Ba3GeO in Pbcm, no. 57
functional: r2SCAN+rVV10
shear modulus: 24 GPa
Young's modulus: 60 GPa